r²SCAN gives Y2NiIn (Amm2) a formation energy of -0.37 eV atom⁻¹.
r²SCAN+rVV10 predicts that baddeleyite-type NbON (P21/c) has a formation energy of -2.05 eV atom⁻¹.
r²SCAN+rVV10 predicts that CsZr$_2$Ga$_2$Te$_2$ (I4/mmm, no. 139) has a formation energy of -0.86 eV atom⁻¹.
r²SCAN gives LaYCu4 (P6/mmm) a formation energy of -0.21 eV atom⁻¹.
r²SCAN gives K5AlS4 (I-4) a formation energy of -1.38 eV atom⁻¹.
r²SCAN+rVV10 predicts that Zr$_2$Bi (I4/mmm, no. 139) has a formation energy of -0.40 eV atom⁻¹.
r²SCAN gives K$_4$NaAlO$_4$ (Pban, no. 50) a formation energy of -1.90 eV atom⁻¹.
r²SCAN gives LiSi$_5$BO$_{12}$ (Cc, no. 9) a formation energy of -2.86 eV atom⁻¹.
r²SCAN+rVV10 gives LaSn$_2$ (Imma, no. 74) (no spin) a formation energy of -0.65 eV atom⁻¹.
r²SCAN+rVV10 gives ThSnF6 (P21/m) a formation energy of -3.70 eV atom⁻¹.
r²SCAN gives La$_2$In (P6$_3$/mmc, no. 194) a formation energy of -0.48 eV atom⁻¹.
r²SCAN gives BaAuSi (Immm, no. 71) a formation energy of -0.68 eV atom⁻¹.